InGaP2 (P3m1), -2.25% biaxial strain in the (10-10) plane by DFT (PBEsol) → V/N 22.3 A^3/atom